DFT results

* wurtzite gallium mononitride in No. 186, Ge_Ga-N_i associate, charge 0, Cs symmetry, local vibrational mode: the 3rd highest of 5: DFT (r2SCAN) harmonic vibrational wavenumber 858 cm⁻¹, ν̃_harm (¹⁴N → ¹⁵N at the defect's N) 833 cm⁻¹
* SiH3Cl* dissociation to SiH3* + Cl* over Si-precovered, Si-terminated CoSi2(111) (16.1 adatoms/nm²), periodic surface cell of 1.12 square nanometres: harmonic transition-state theory on r2SCAN+rVV10//rev-vdW-DF2 (remark: the same calculation in rev-vdW-DF2 missed its lab check on clean surfaces' barriers) decadic logarithm of the forward rate coefficient in s⁻¹ at 200 °C 3.7, decadic logarithm of the forward rate coefficient in s⁻¹ at 300 °C 5.1, decadic logarithm of the forward rate coefficient in s⁻¹ at 400 °C 6.1, log10 of the site-normalized backward rate constant in s⁻¹ at unit coverages, 300 °C -4.6, base-10 logarithm of the reactive sticking coefficient at 300 °C -7.5
* PtAl2 (platinum dialuminide) in No. 225, carbon trapped by the platinum vacancy, C coordinated by 8 Al, vacancy formation energy included, referenced to diamond and elemental Pt: RPBE on rescaled r2SCAN geometries (remark: not checked against measurements) heat of solution without zero-point correction 3.72 eV
* a-In–Ga–Zn–O with cation ratio In:Ga:Zn = 3:1:1, O atom (bonded to 1 In, 1 Ga and 1 Zn; 3.27 Å from the defect) at interstitial H (charge -1; as a hydroxyl; nearest metals Ga at 2.4 Å, Zn at 2.7 Å, Ga at 2.8 Å, Zn at 2.8 Å and Zn at 3.0 Å): DFT (r2SCAN) (remark: such values missed their lab check; a learned potential made the glass; it may ionize in a larger cell; metals trap two of the electrons, and in HSE06 such forms are almost never as stable as charge +1; includes a lasting rearrangement of the glass) ¹⁷O C_Q 5.50 MHz, η (EFG) 0.42
* NiAs-type platinum monobismuthide in No. 194, no grain boundaries, completely diffuse surface scattering, orientation average: RPBE + a Boltzmann size-effect model (remark: not checked against measurements; its bulk resistivity comes from a calculation that missed its lab check) 295 K resistivity of a 5 nm-thick film 22.9 μΩ·cm, 295 K resistivity of a 10 nm-thick film 17.8 μΩ·cm, 295 K resistivity of a 20 nm-thick film 15.2 μΩ·cm, 295 K resistivity of a 50 nm-thick film 13.6 μΩ·cm
* InGaZnO4 in P2/m, Fe on Ga's site, Ga and Zn ordered in rows, charge 0, spin 5/2, about Cs symmetry, nucleus: Zn with 4 O at 1.97 to 2.00 Å, 3.32 Å from the atom with the most spin, mean of 2 alike: PBEsol on HSE06 geometries eQV_zz/h (⁶⁷Zn) -5.62 MHz, site spin magnetisation (Voronoi-cell integration) 0.013 electrons
* antipolar Pbca Hf0.5Zr0.5O2 co-doped with 12.5% Al and 6.25% Ce on the cation sublattice and charge-compensated by 3.12% vacancies on the O sublattice, fully relaxed Hf13Zr13Al4Ce2O62 supercell, one special quasi-random structure: DFT (LDA) (remark: not checked against measurements) shortest edge length of the pseudo-cubic unit cell 4.971 Å, intermediate pseudocubic lattice parameter 5.005 Å, longest pseudocubic lattice constant 5.148 Å
* adsorbed MoO2Br2 on silicon-terminated MoSi2(10-11) (hexagonal polymorph): detailed balance with unit sticking on RPBE//rev-vdW-DF2 (remark: the same calculation in rev-vdW-DF2 missed its lab check on binding energies) common logarithm of the desorption rate coefficient k_des in s⁻¹ at 200 °C 2.1, common logarithm of the desorption rate coefficient k_des in s⁻¹ at 300 °C 4.9, common logarithm of the desorption rate coefficient k_des in s⁻¹ at 400 °C 6.8
* polar orthorhombic (Pca21) Hf0.5Zr0.5O2 with Cr on 6.25% of the cation sites and compensating vacancies on 1.56% of the O sites, fully relaxed Hf15Zr15Cr2O63 supercell, one special quasi-random structure: hybrid DFT (HSE06) (remark: not checked against measurements) unit-cell edge length a 5.251 Å, cell length b 5.036 Å, unit-cell parameter c 5.059 Å
* interfacial O in the Rh(111)/bcc-Ta(110) coincidence-lattice supercell, interfacial solute density of one atom per 0.75 nm², 6:5 surface cells in coincidence at 19.5°, tantalum layer strained by -0.4% and -2.4%: RPBE (remark: the same calculation in r2SCAN missed its lab check; an idealized interface, with no sites tried inside the Ta; the conductor would break within itself first) change in ideal work of separation per segregant atom, Rice-Wang thermodynamic model, segregant on the Rh fracture surface (negative if embrittling) 1.12 eV
* perovskite compound CaTiO3, (110) film clamped to the lattice of SrRuO3, space group Pna21, pseudocubic axes a ≤ b: r2SCAN+rVV10 (remark: not checked against measurements) unit-cell edge length a 3.816 Å, unit-cell dimension b 3.816 Å, c-axis length 3.910 Å, cell volume per formula unit 56.87 Å3, average inter-octahedral bond angle at the shared anions 154.0 °, largest departure of a unit-cell angle from 90° 2.8 °
* amorphous In-Ga-Zn oxide (In:Ga:Zn = 2:1:3), Zn atom (bonded to 4 O at 1.90 to 2.05 Å), defect-free, quenched sample 2: DFT (r2SCAN) (remark: such values missed their lab check; a learned potential made the glass) nuclear quadrupole coupling constant C_Q of ⁶⁷Zn -21.7 MHz, η (EFG) 0.84